First-principles data

Compound, Symmetry, Method, Remark, Heat of formation [eV/atom]
trigonal Co2PbF6, P-31m, AM05, doubtful: it includes the strain energy of another functional's geometry, -1.7
tetragonal CrAgNaO4, I-4, DFT-HSE06, -, -1.3
cubic SnCuNi2, F-43m, PET-OMat-S (machine-learned potential), -, -0.1
tetragonal Re7V, P4/mmm, PET-OMat-S (machine-learned potential), -, 0.1
tetragonal ordered Hf0.5Zr0.5TiVRu, P-4m2, DFT-r2SCAN, -, -0.4
triclinic Sc5LuSe4O4, P-1, MACE-MPA-0 (machine-learned potential), -, -2.4
hexagonal SnIn2Cu6Sb, P-6m2, r2SCAN-L, doubtful: it includes the strain energy of another functional's geometry, 0.1
Y2Al3InN6, P1, PET-OMAD-S (machine-learned potential), -, -1.2
monoclinic ScAgMgSe3, Cm, mBEEF, -, -1.2
tetragonal In6ScCa, P4/mmm, PET-OMat-S (machine-learned potential), -, -0.3
cubic RuAg, Pm-3m, DFT-HSE06, doubtful: it includes the strain energy of another functional's geometry, 1.1
Ru2Si, P63/mmc, WC, doubtful: it includes the strain energy of another functional's geometry, -0.2
hexagonal SnGaPt2Mg4, P-6m2, DFT-PBEsol, -, -0.6
Mn2GeBr6, P-31c, DFT-r2SCAN, doubtful: it includes the strain energy of another functional's geometry, -1.1
monoclinic Al8Pt2Rh3Ir3, C2/m, PET-MAD-S 1.6 (machine-learned potential), doubtful: it relaxed to a cell whose proportions differ from the given one's by over 8%, -1.1
tetragonal AuFeCaSi2, I-4m2, DFT-PBEsol, not the ground state, -0.5
rhombohedral ZrTi2CrN4, R3m, DFT-r2SCAN, doubtful: it includes the strain energy of another functional's geometry, -1.6
LiGa2PSe2, I-4m2, PET-OMAD-S (machine-learned potential), -, -0.7
rhombohedral Co4Ir3, R3m, DFT-PBEsol, -, 0.1
trigonal GaAl6ScP8, P3m1, DFT-PBEsol, -, -0.6
orthorhombic ordered In0.2Ga0.8As0.6Sb0.4, Imm2, DFT (LDA), doubtful: it includes the strain energy of another functional's geometry, -0.2
tetragonal Au3V, I4/mmm, DFT-r2SCAN, not the ground state, -0.1
URuSn5, P4/mmm, GAM, doubtful, -0.2
trigonal Ga2Fe2O5, P-3m1, BEEF-vdW, -, -1.4